Calculated properties

We ran HSE06@PBE on a nanosheet of ordered In$_{0.5}$Ga$_{0.5}$S$_{0.5}$Se$_{0.5}$ (uniaxial strain ε$_{yy}$ = +1.2%, y in-plane and ⊥ shortest lattice vector) and found that its theoretical direct band gap is 2.071 eV.